{"compound": "K2GeMoN4", "space_group": "I-4", "method": "MACE-MPA-0 (machine-learned potential)", "remark": "without LO-TO splitting", "ω_max(Γ) [cm-1]": 873}
{"compound": "Sc2Ru2Al", "space_group": "Immm", "method": "PET-OMat-S (machine-learned potential)", "remark": "without LO-TO splitting", "ω_max(Γ) [cm-1]": 373}
{"compound": "InGa2N2As", "space_group": "Imm2", "system": "+1.5% biaxial strain in (001), no Poisson relaxation", "method": "MACE-MPA-0 (machine-learned potential)", "remark": "doubtful: it relaxed to a cell whose proportions differ from the given one's by over 8%; without LO-TO splitting", "ω_max(Γ) [cm-1]": 435}
{"compound": "Ba3B2Ti3O12", "space_group": "P-62m", "method": "PBEsol", "remark": "without LO-TO splitting", "ω_max(Γ) [cm-1]": 1320}
{"compound": "CrNiO3", "space_group": "R-3", "method": "PBEsol", "remark": "without LO-TO splitting", "ω_max(Γ) [cm-1]": 625}
{"compound": "ordered Mg0.5Zn0.25Cd0.25Te", "space_group": "Pm", "system": "+2.4% biaxial strain parallel to (001)", "method": "PBEsol", "remark": "without LO-TO splitting", "ω_max(Γ) [cm-1]": 248}
{"compound": "Mg2H2O3", "space_group": "P-3m1", "system": "-3% uniaxial strain along [11-20]", "method": "LDA", "remark": "without LO-TO splitting", "ω_max(Γ) [cm-1]": 3800}
{"compound": "WSe3", "space_group": "Pm-3m", "method": "PET-OMAD-S (machine-learned potential)", "remark": "without LO-TO splitting", "ω_max(Γ) [cm-1]": 250}
{"compound": "TaPd2Al", "space_group": "P4/mmm", "system": "+2% biaxial strain parallel to (001)", "method": "PET-OMat-S (machine-learned potential)", "remark": "without LO-TO splitting", "ω_max(Γ) [cm-1]": 279}
{"compound": "Sr2CuO3", "space_group": "Immm", "method": "PET-OMAD-S (machine-learned potential)", "remark": "without LO-TO splitting", "ω_max(Γ) [cm-1]": 523}
{"compound": "TaVGa2", "space_group": "Amm2", "method": "PBEsol", "remark": "without LO-TO splitting", "ω_max(Γ) [cm-1]": 313}
{"compound": "HfW2O8", "space_group": "P-3m1", "system": "-1.6% biaxial strain parallel to (0001)", "method": "HSE06+D3", "remark": "without LO-TO splitting", "ω_max(Γ) [cm-1]": 1098}
{"compound": "Cu2Sc2SO3", "space_group": "Cm", "method": "SevenNet-0 (machine-learned potential)", "remark": "without LO-TO splitting", "ω_max(Γ) [cm-1]": 588}
{"compound": "NbAgCo3Ni", "space_group": "R3m", "system": "+0.75% biaxial strain parallel to (0001)", "method": "r2SCAN", "remark": "without LO-TO splitting", "ω_max(Γ) [cm-1]": 366}
{"compound": "NiAs-type TiSe", "system": "+1% biaxial strain parallel to (11-20)", "method": "PBEsol", "remark": "without LO-TO splitting", "ω_max(Γ) [cm-1]": 264}
{"compound": "LaH2I", "space_group": "R-3m", "system": "applied [11-20]–[1-100] shear of +1.5%", "method": "rVV10", "remark": "without LO-TO splitting", "ω_max(Γ) [cm-1]": 1033}
{"compound": "BaEu4La", "space_group": "P4/mmm", "method": "PBEsol", "remark": "without LO-TO splitting", "ω_max(Γ) [cm-1]": 93}
{"compound": "LiCdAs", "space_group": "P63mc", "method": "PBEsol", "remark": "without LO-TO splitting", "ω_max(Γ) [cm-1]": 272}
{"compound": "B2PAs", "space_group": "P-4m2", "system": "at 16 GPa", "method": "LDA", "remark": "without LO-TO splitting", "ω_max(Γ) [cm-1]": 840}
{"compound": "LaBiScAlO6", "space_group": "R3", "method": "r2SCAN", "remark": "without LO-TO splitting", "ω_max(Γ) [cm-1]": 718}
{"compound": "Ba2ScZrO6", "space_group": "Fm-3m", "method": "r2SCAN", "remark": "without LO-TO splitting", "ω_max(Γ) [cm-1]": 744}
{"compound": "zinc-blende CdSe", "system": "-3% biaxial strain parallel to (110)", "method": "B3PW91", "remark": "without LO-TO splitting", "ω_max(Γ) [cm-1]": 172, "measured": "unstrained CdSe (zincblende, F-43m): zone-centre TO phonon = 169 cm⁻¹ (300 K)"}
{"compound": "TiIrGeSi", "space_group": "Cmmm", "method": "PBEsol", "remark": "without LO-TO splitting", "ω_max(Γ) [cm-1]": 343}
{"compound": "CoNiFe", "space_group": "Imm2", "method": "MACE-MPA-0 (machine-learned potential)", "remark": "without LO-TO splitting", "ω_max(Γ) [cm-1]": 222}
{"compound": "MgNi2Cu3", "space_group": "P6/mmm", "method": "PBEsol", "remark": "without LO-TO splitting", "ω_max(Γ) [cm-1]": 361}
{"compound": "NaClF2", "space_group": "R-3m", "method": "r2SCAN", "remark": "without LO-TO splitting", "ω_max(Γ) [cm-1]": 476}
{"compound": "PdSn2", "space_group": "Fm-3m", "system": "-1.5% uniaxial strain parallel to [001]", "method": "PET-OMAD-S (machine-learned potential)", "remark": "without LO-TO splitting", "ω_max(Γ) [cm-1]": 140}
{"compound": "AlB2-type ZrB2", "system": "+0.5% biaxial strain parallel to (10-10)", "method": "HSE06", "remark": "without LO-TO splitting", "ω_max(Γ) [cm-1]": 803}
{"compound": "In2GaSb2As", "space_group": "P3m1", "method": "PET-OMAD-S (machine-learned potential)", "remark": "without LO-TO splitting", "ω_max(Γ) [cm-1]": 233}
{"compound": "TaIr5", "space_group": "Cmmm", "system": "+1.5% biaxial strain in (001), no Poisson relaxation", "method": "r2SCAN", "remark": "without LO-TO splitting", "ω_max(Γ) [cm-1]": 194}
{"compound": "La3Y3Li3Mg2Al", "space_group": "Imm2", "system": "at the lattice parameters of La3Y3Zn3Mg2Al", "method": "PBEsol", "remark": "without LO-TO splitting", "ω_max(Γ) [cm-1]": 312}
{"compound": "SrK2SiS3Se", "space_group": "P1", "method": "PET-MAD-S 1.6 (machine-learned potential)", "remark": "without LO-TO splitting", "ω_max(Γ) [cm-1]": 514}